DFT results

[rev-vdW-DF2 on r2SCAN+rVV10 geometries] Si44N62H26 supercell representing amorphous SiN:H with 20 at% H, reaction Si-H + H2S → Si-SH + H2 of one molecule with one Si-H bond, single site chosen for low TS energy, bond length: 1.48 Å, attacked Si coordination: 1 H + 3 N, leaving H coordination: 1 Si (remark: the same calculation in r2SCAN+rVV10 missed its lab check on reaction energies; the glass is a bond-switching model; other bonds change too): ΔE_rxn (vs. free molecule + empty glass, by-product removed to the gas phase, negative = favourable) = -0.50 eV
[ωB97M-V//ωB97X-D3(BJ)] the gas-phase ion-pair formation e⁻ + EtSH → CH3CH2S⁺ (rearranged) + H⁻ + e⁻, parent molecule: ethanethiol (remark: not checked against measurements): reaction threshold energy from thermochemistry at 0 K = 10.04 eV
[rev-vdW-DF2] substitutional Ge on one Al site 5.8 Å below the Al-terminated RuAl(100) surface: perpendicular height of germanium measured from the outermost atoms of the clean surface = -5.79 Å, distance of Ge from the ideal lattice position = 0.01 Å, distance from the germanium atom to its nearest ruthenium neighbor = 2.56 Å, distance from the germanium atom to its nearest aluminum neighbor = 2.99 Å, Ge Bader charge = 0.28 e, max. host atom displacement = 0.04 Å
[RPBE on r2SCAN geometries] Ta4N5 (space group I4/m), migration of the Al interstitial (remark: not checked against measurements): E_m along [001] = 4.51 eV, upper bound on the migration barrier for three-dimensional diffusion = 4.83 eV, formation energy of the highest transition state for Al migration, referenced to bulk Al = 5.31 eV
[r2SCAN] N-decorated O vacancy near the interface of amorphous SiO2 on amorphous InGaZnO4, 3.3 Å into the a-InGaZnO4 from interface 1 (remark: one site in one model; shallow levels aren't counted; the passivant doesn't stay bonded at the defect; includes a wider rearrangement of the stack; its depth differs with its charge): equilibrium trap charge state with E_F at E_v of a-InGaZnO4 = 4 e, most stable charge state when E_F lies at the CBM of a-InGaZnO4 = -1 e
[RPBE ΔSCF on r2SCAN+rVV10 geometries] bare Ru(0001), C atom (in C6H6N; bonded to H and 2 C, and to Ru of the surface; C-C 1.43 to 1.44 Å, C-surface Ru 2.17 Å; one of 3 alike) of the adsorbed product of the step aniline → NHPh* + H* (aniline dissociates at a bond to H), coverage 0.99 per nm² (remark: its lab check passed, but had no case like this; the product may have lower forms): binding energy of the C 1s photoemission line (zero at the Fermi level, calibrated using one measured line) = 284.20 eV
[ωB97M-V//ωB97X-D3(BJ)] gaseous Rh(Me-amd)(CO), name: carbonyl(N,N'-dimethylacetamidinato)rhodium: energy of the optimised cation relative to the vertically ionised molecule = -0.35 eV, negative-ion energy change on relaxing from the neutral's geometry = -0.46 eV
[r2SCAN+rVV10 on rev-vdW-DF2 geometries] (001) face of bare monoclinic HfO2, ordered monolayer of the thiol C8H18S (R-SH → RS* + H*, R = octyl, H* on a surface anion), 2.53 molecules/nm², 2 per cell (remark: this kind of calculation missed its lab check; such changes were mostly too negative; includes a rearrangement of the surface): coating-induced vacuum level shift without band bending = -0.52 eV
[r2SCAN] Hf-substituted In2O3 (Ia-3, 6.25% of the In sublattice, dopant concentration 1.9×10²¹ cm⁻³), periodic array of neutral dopants, site beside 6 O, at the undoped r2SCAN lattice, a competing form, moved to the site beside 6 O, site symmetry -3 (remark: not checked against measurements): energy relative to the preferred form with site symmetry 2 = 0.16 eV, mean Hf nearest-neighbour bond length = 2.091 Å, distance of Hf from the ideal lattice position = 0.00 Å
[RPBE] Al adatom on Al/Cu-terminated θ-CuAl2(101), lowest-energy displacement pattern found for the top atoms in the termination's own unit cell (remark: not checked against measurements; this form of the face wouldn't be stable in equilibrium): effective formation energy at 300 °C relative to the stoichiometric bulk crystal = 0.53 eV
[r2SCAN] bcc molybdenum with its (211) face coated by a thin layer of melt-quenched SiC, 44 atoms/nm² layer, averaged over 2 samples, 146 Å² surface cell (remark: a learned potential made the layer): average interfacial Mo-C bond length (added atoms to substrate) = 2.25 Å, average interfacial Mo-Si bond length (added atoms to substrate) = 2.73 Å
[r2SCAN-D4//PBE0-D3(BJ)] gas-phase reaction GeH3(iBu) → GeH2 + isobutane (remark: not checked against measurements): ΔH_298K for the reaction = 143.9 kJ/mol
[harmonic transition-state theory on rev-vdW-DF2] bond-breaking step NH3* → NH2* + hydrogen adatom on molybdenum (110) with a preadsorbed CO density of 7.1 nm⁻², 1.12 nm² of surface per periodic cell (remark: this method missed its lab check on clean surfaces' barriers; the layer rearranges into a higher form than its reference, and a lower one may exist; any barrier to entering the layer is left out): log10 of the unblocked reaction probability per gas-surface encounter at 300 °C (no blocking by the layer) = -0.1
[DD-PBE0] oxygen vacancy in low-density amorphous InGaZnO4 (5.53 g/cm³), averaged over sites (remark: a learned potential made the glass; may be too deep; leaves out levels buried in the valence band, so may be too shallow; some of its traps are shallow in r2SCAN, and may ionise in a larger cell): occupied Kohn–Sham defect level relative to the CBM, q = 0 = -2.33 eV
[a collision-limit estimate on CCSD(T)//PBE0-D3(BJ)] gas-phase reaction ZnCl(dmae) → ZnCl + dmae, dmae: 2-dimethylaminoethoxo (remark: not checked against measurements): maximum possible log10 k∞ at 200 °C, k∞ in s⁻¹ = -30.6, maximum possible log10 k∞ at 300 °C, k∞ in s⁻¹ = -21.9, maximum possible log10 k∞ at 400 °C, k∞ in s⁻¹ = -15.8
[ωB97M-V//ωB97X-D3(BJ)] the gas-phase protolysis MoOCl4 + N2H4 → MoO(NH2NH)Cl3 + HCl (remark: this method missed its lab check on transition metals' reaction enthalpies): 298 K reaction enthalpy = -63.8 kJ/mol, ΔG_rxn (100 °C, 1 bar) = -54.8 kJ/mol, ΔG_rxn (200 °C, 1 bar) = -52.7 kJ/mol, ΔG_rxn (300 °C, 1 bar) = -50.8 kJ/mol, ΔG_rxn (400 °C, 1 bar) = -49.1 kJ/mol